First-principles data

| formula | space group | case | functional | remark | result |
|---|---|---|---|---|---|
| WSe2 | R3m | - | strained cells' levels (r²SCAN, without spin-orbit coupling) | - | deformation potential constant for holes 4.2 eV |
| P₄Rb₂SiZn₃ | C222 | - | r²SCAN+rVV10 | - | mean atomic volume 22.0 A^3/atom |
| Ge₂Pr₃Ru | Pnma | - | r²SCAN | - | principal plasma energy ratio ħω_p,mid/ħω_p,max 0.48; solar absorptivity of a planar surface 46 %; visible light transmittance of a film 10 nm thick 28 %; plasmonic FOM (−Re ε/Im ε) at 633 nm 0.00; R(633 nm) 53 %; polarization-dependent reflectance difference (633 nm) 5 points |
| Ca₃MgSe₄ | Cmmm | temperature: 300 | Boltzmann equation in r²SCAN | - | average lattice thermal conductivity at 300 K (r2SCAN) 5.4 W/(m K); lowest directional κ_L at 300 K (r2SCAN, phonon BTE) 4.89 W/(m K); max-to-min anisotropy ratio of the phonon thermal conductivity at 300 K from r²SCAN BTE calculations 1.15; r2SCAN BTE mode-averaged phonon linewidth normalized by frequency at 300 K 2.50 %; ratio of coherence conductivity κ_c to total lattice thermal conductivity κ_L at 300 K (BTE with the r2SCAN functional) 6.00 % |
| chalcopyrite AlCuSe₂ | - | - | Boltzmann equation in r²SCAN+rVV10 | - | ratio of coherence conductivity κ_c to total lattice thermal conductivity κ_L at 300 K (BTE with the r2SCAN functional) 1.86 %; max-to-min anisotropy ratio of the phonon thermal conductivity at 300 K from r²SCAN BTE calculations 1.05; lowest directional κ_L at 300 K (r2SCAN, phonon BTE) 6.07 W/(m K); r2SCAN BTE mode-averaged phonon linewidth normalized by frequency at 300 K 1.56 %; r²SCAN+rVV10 κ_l,avg at T = 300 K 6.17 W/(m K) |
| LiRbSe | P4/nmm | - | HSE | - | lattice thermal conductivity along the most conductive direction at 300 K from the Boltzmann transport equation with HSE06 2.14 W/(m K) |
| FNaO₆SrTa₂(100) surface | Imma | - | r²SCAN | - | surface energy per unit area 1.18 J/m^2 |
| Dy₂MgO₆Ti | P2₁/c | - | GGA-PBEsol | 4f levels left out | computed energy gap 3.34 eV |